4H-SiC in No. 186, Vac$_{Si}$-N$_{C}$ associate, 4H polytype, charge -3, on the Si site with 4 C at 1.88 to 1.89 Å and the C site with 4 Si at 1.88 to 1.90 Å, atom: N with 3 Si at 1.76 Å, part of the defect | r²SCAN ΔSCF (remark: such values missed their lab check) | N 1s core-level binding energy shift relative to substitutional N on the C site in charge state +1 -3.10 eV | initial-state component of the N 1s XPS chemical shift, referenced to nitrogen substituting for carbon in the +1 charge state -3.41 eV | final-state screening term in ΔE$_B$(N 1s) relative to N_C(q = +1) 0.31 eV
clean Ru(0001), surface Ru atom (bonded to 9 Ru, and to N of the adsorbate; 0.1 Å above the adsorbate-free surface's top heavy atom) beside reacted SiH2(NHtBu)2 (split into C8H21N2Si (on Ru) and H (on Ru)), at a coverage of 0.63/nm² | r²SCAN+rVV10 (remark: other products may be lower) | shortest Ru-Ru bond distance 2.61 Å | longest Ru-Ru bond distance 2.78 Å | Ru–N bond length to the adsorbate 2.25 Å
gaseous SiMe2(SMe), name: (methanethiolato)dimethylsilicon | binary-encounter-Bethe (BEB) theory on Hartree-Fock orbitals with an ωB97M-V threshold (remark: not checked against measurements) | total electron-impact ionization cross section at 50 eV 15.6 Å² | total electron-impact ionization cross section at 70 eV 16.0 Å² | total electron-impact ionization cross section at 100 eV 15.2 Å² | total electron-impact ionization cross section at 200 eV 11.6 Å² | total electron-impact ionization cross section at 500 eV 6.58 Å² | total electron-impact ionization cross section at 1000 eV 3.93 Å²
low-density a-InGaZnO$_4$ (ρ = 5.24 g/cm³), O atom (bonded to 3 In and 1 Zn; 2.53 Å from the defect) at an O vacancy holding one H (charge +1; as H on metal; the missing O was bonded to 2 In and 2 Zn; nearest metals In at 2.0 Å, Zn at 2.2 Å, In at 2.2 Å, Zn at 2.3 Å and Ga at 3.4 Å) | r2SCAN meta-GGA (remark: not checked against measurements; a learned potential made the glass; without the cell's charged background, about 0.2 eV higher per unit of positive charge; with the core hole its sign may differ) | O 1s BE shift (initial state only) vs. mean O BE of the defect-free film 0.32 eV | initial-state chemical shift of the O 1s XPS binding energy from the same atom's defect-free value 0.48 eV
Si in No. 227, interstitial platinum atom at an extrinsic-type stacking fault lying in the (111) plane, net charge 0, measured from its minimum-energy position in the bulk | HSE06 on r²SCAN geometries (VASP) (remark: not checked against measurements) | relative energy of the site adjacent to 6 silicon atoms at a distance of 1.7 Å from the middle of the fault -0.188 eV
p(2×1)-O/Mo(110) (0.5 ML, threefold hollow), C atom (bonded to 3 H and N; one of 8 alike) of intact adsorbed Sn(NMe2)4, at a coverage of 0.89/nm² | r²SCAN ΔSCF on r²SCAN+rVV10 geometries (remark: not checked against measurements; the hole is probably overscreened in this small cell; a charge-transfer final state, so the main line may lie higher) | work-function-corrected C 1s binding energy shift (adsorbate-free surface Φ added) from C bonded to 3 H and N in tetrakis(dimethylamido)tin(IV) vapour -0.06 eV | final-state (screening) part of the C 1s shift (relative to C bonded to 3 H and N in gaseous Sn(NMe2)4, after adding the adsorbate-free surface's work function) -1.19 eV
loss of one Cl atom from adsorbed SiClN(CH$_3$)$_2$ to the surface, forming SiN(CH$_3$)$_2$* and Cl*, on Si-terminated MoSi$_2$(112) in the tetragonal phase | harmonic transition-state theory on RPBE//rev-vdW-DF2 | decadic logarithm of the forward rate coefficient in s⁻¹ at 200 °C 8.4 | decadic logarithm of the forward rate coefficient in s⁻¹ at 300 °C 9.2 | decadic logarithm of the forward rate coefficient in s⁻¹ at 400 °C 9.7 | 300 °C reverse rate constant per site at unit coverages, log10(k/s⁻¹) 6.8
SiO$_2$-covered Si(111), Si atom (bonded to 1 H at 1.52 Å, 1 O at 1.69 Å and 3 Si at 2.36 to 2.49 Å; bonded to the added H; 0.4 Å into the Si from the interface) at interstitial H (charge -1; 0.6 Å into the amorphous SiO2 from the interface) in a stack | r²SCAN ΔSCF on HSE06 geometries (remark: atoms' shifts narrowly missed their lab check; one small model of the interface; a lower structure may be missing; the frozen core made Si's shifts 12% too large in test molecules) | ΔE$_B$(Si 2p) relative to the same atom in the defect-free system -0.85 eV
an isolated pair of neutral O and Ba atoms, lowest electronic state found, classical scattering by the repulsive part of the potential, by centre-of-mass energy | scalar-relativistic MP2 (remark: not checked against measurements) | MTCS at 100 eV 3.11 Å² | MTCS at 300 eV 1.93 Å² | MTCS at 1000 eV 0.939 Å² | MTCS at 3000 eV 0.431 Å²
Si–N bond cleavage in Si(OSiH$_3$)$_2$(OH)-NHSiH$_3$ (silicon oxynitride cluster model) via acid hydrolysis with H$_3$O⁺ in water, microsolvated by 3 extra waters, 1 mol/L etchant, associative route | ωB97M-V/SMD//B3LYP-D4 (remark: this method missed its lab check; ωB97M-V's Si-N barriers are far below those from measured etch rates) | gas-phase electronic term ΔE‡_gas of the Gibbs energy of activation at 25 °C -93.5 kJ/mol | contribution of implicit solvation to the free energy of activation at 25 °C 60.8 kJ/mol | contribution of the zero-point energy change to the free energy of activation at 25 °C 18.8 kJ/mol | thermal enthalpy contribution to ΔG‡ at 25 °C -4.6 kJ/mol | −TΔS contribution to ΔG‡ at 25 °C 66.1 kJ/mol
SiO$_2$ (amorphous, Si-CH$_3$ coverage 4.1 nm⁻²), surface C atom (bonded to 3 H, and to C of the adsorbate; 1.6 Å above the adsorbate-free surface's top heavy atom) beside reacted EtCOOH (turned into C4H9O2 (with CH3 from the slab, on Si)), at a coverage of 0.69/nm² | r²SCAN on r²SCAN+rVV10 geometries (remark: one small patch, and a learned potential made the glass; other products may be lower) | ground-state QTAIM charge of C 0.02 e | net Bader charge of the core-ionized carbon atom, core-hole charge included -1.13 e
HfSiO4 in I41/amd, vacancy of Hf, net spin 1 μB at charge +1 and 0 μB at charge 0 | HISS + one-dimensional multiphonon theory with HSE06 coupling (remark: near or past the s-wave limit, so it only shows fast capture; such values missed their lab check badly, and real capture can be far faster) | σ$_p$ (direct multiphonon, 300 K, q = 0) 3.5e-14 cm²
an O vacancy near the interface of orthorhombic Hf0.5Zr0.5O2(100) on amorphous SiO2, 4.4 Å into the amorphous SiO2 from interface 1, at a site bonded to 2 Si | TASK (remark: one site in one model; a metastable level in HSE06; not converged with the cell's size; the same calculation in HSE06 missed its lab check) | ε(+2/+1) above the valence band of orthorhombic-phase Hf$_{0.5}$Zr$_{0.5}$O$_2$ 3.69 eV
non-crystalline SiOₓ of composition x = 1.5 (Si$_{44}$O$_{66}$ cell), reaction Si-O + HF → Si-F + H-O of one molecule with one Si-O bond, at one 1.65 Å bond picked for a low product, with the attacked Si bonded to 2 O and 2 Si, and the leaving O to 2 Si at an angle of 153° to the bond | r²SCAN+rVV10 (remark: barely checked against measurements; the glass is a bond-switching model; probably about 0.2 eV too low, to judge by coupled cluster on molecules) | E$_{TS}$ (vs. free gas + empty glass) 0.46 eV | barrier height from the molecule's lowest-energy configuration adjacent to the bond 0.89 eV
Al in No. 225, randomly distributed B interstitials, c = 2.9/100 per lattice site | r²SCAN on PBEsol geometries | approximate Al share of the projected DOS at the Fermi level 95 % | approximate B share of the projected DOS at the Fermi level 5 %
Gd-doped rocksalt AlN with 16.7% of the cation sites substituted, stress-free, Al$_{40}$Gd$_8$N$_{48}$ SQS supercell, one configuration | r²SCAN+rVV10 | CN_eff(Al) 5.2 | average bond length of Al 2.031 Å | CN_eff(Gd) 5.7 | average bond length of Gd 2.309 Å | CN_eff(N) 4.9 | average bond length of N 2.054 Å
a-HfO$_2$ (6.7 OH/nm²), reaction [C4H9S]* + Hf(NEtMe)4 → NEtMe* + [C4H9S]Hf(NEtMe)3 (Hf(NEtMe)4 = tetrakis(ethylmethylamido)hafnium) at a full inhibitor layer of butanethiol (bound by BuSH + OH* → C4H9S* + H2O; 3.3 per nm²), 1.19 nm² surface unit cell | rev-vdW-DF2//r²SCAN+rVV10 (remark: not checked against measurements; from a constrained structure, not a true saddle; one patch of a glass that a learned potential made) | saddle-point energy relative to the isolated reactants 0.45 eV | E$_a$ from the adsorbed state 1.23 eV
gas-phase dissociative ionization e⁻ + Ru(allyl)(cod) → Ru(cod) + allyl⁺ + 2 e⁻, cod: 1,5-cyclooctadiene | PBE0-D3(BJ)//ωB97X-D3(BJ) (remark: not checked against measurements) | thermochemical threshold E$_{th}$(0 K) 10.92 eV
zinc blende AlN with In on 50% of the cation sites, stress-free, one quasi-random Al24In24N48 cell | r²SCAN+rVV10 (remark: not checked against measurements) | energy above the wurtzite phase 16.2 meV per formula unit
C-type Dy$_2$O$_3$, N$_{i}$ defect | r²SCAN with HSE06 band edges (remark: a lower state may be missing; a further charge may be stable) | most positive stable charge state 3 e
AuAl in No. 11, Au$_{i}$ defect, Au-Al split interstitial on the Al site, lowest-energy configuration found, cell with β = 92° | r²SCAN + dilute-defect thermodynamics with r²SCAN vibrations (remark: not checked against measurements) | log₁₀ of the thermal-equilibrium defect concentration per lattice site at 400 °C at exact stoichiometry -12.2 | log10 of the equilibrium defect concentration per lattice site at 400 °C with 0.2 at.% excess Al -14.0 | log10 of the equilibrium defect concentration per lattice site at 400 °C with 0.2 at.% excess Au -9.8
Ga$_2$O$_3$ in the amorphous phase, O atom (of a hydroxyl; neighbours Ga at 1.92 Å (which has 4 O), Ga at 1.93 Å (5 O); H at 0.968 Å; 0.97 Å from the defect) at interstitial H (charge +1; as a hydroxyl; nearest metals Ga at 2.5 Å, Ga at 2.6 Å, Ga at 2.9 Å, Ga at 3.0 Å and Ga at 3.3 Å), broadened by 1 eV, energy scale aligned to the experimental peak of ZnO | r²SCAN with a full core hole (remark: such values missed their lab check; a learned potential made the glass) | oxygen K-edge XAS onset (0.25 Mb cross-section threshold) 534.52 eV | O K-edge XAS centroid (528–548 eV) 539.53 eV | 1st peak energy in O K-XANES (of 2 peaks) 536.3 eV | energy of the 2nd of 2 maxima in the oxygen K-edge X-ray absorption spectrum 542.8 eV
scission of C$_2$H$_2$* into CHC* and H* on γ-TiAl(110) terminated by Al | r²SCAN+rVV10//rev-vdW-DF2 (remark: the same calculation in rev-vdW-DF2 missed its lab check; the slab's lower magnetic state isn't used) | activation energy (E$_a$) relative to the adsorbed reactant state 0.57 eV | transition-state energy relative to the gas-phase reactant -2.28 eV
titanium–zinc neutral-atom pair in isolation, most stable electronic state found, E = 0 for the dissociated atoms | scalar-relativistic MP2 (remark: not checked against measurements) | V(r = 1.8 Å) 4.054 eV | V(r = 2 Å) 1.915 eV | V(r = 2.2 Å) 0.882 eV | V(r = 2.4 Å) 0.433 eV